Simulation summary

a shorted capacitor of polar (Pca21) Hf0.5Zr0.5O2 (001) between ZrN(110) electrodes, 8 cation planes thick, ordered alloy, rock-salt ZrN strained to fit the film, abrupt single-domain model, polarization counted from cubic fluorite, at the interface that the polarization points away from | r2SCAN+rVV10 (remark: not checked against measurements; the electrode is strained by up to 6.4%; an electrode reconstructed; the film reconstructed here) | areal density of Hf(film)–N(electrode) contacts 1.3 per nm² | minimum d(Hf–N) across the interface (film Hf, electrode N) 2.11 Å | mean interfacial bond length between film Hf and electrode N 2.11 Å | areal density of Zr(film)–Zr(electrode) contacts 11.4 per nm² | min. Zr–Zr contact length, film to electrode 3.13 Å | mean Zr–Zr contact length across the film/electrode interface 3.57 Å